Crystal  Space group  Method  Remark  Relative energy E_rel (reference: P63/m structure) [meV per atom]
willemite-II Si3N4  I-43d  DFT-LDA  -  69.21
Ge3N4  I-43d, #220  WC  doubtful: it includes the strain energy of another functional's geometry  47.37